Calculated properties

| compound | symmetry | case | theory | mean density of states in a window of roughly ±0.2 eV centred on EF [states/eV per atom] | spin polarization near the Fermi level [%] | highest spin moment of any atom [μ_B] |
|---|---|---|---|---|---|---|
| tetragonal Cu3Co4Ti | #139 | at 9 GPa | DFT-PBEsol | 1.192 | -54.34 | 1.112 |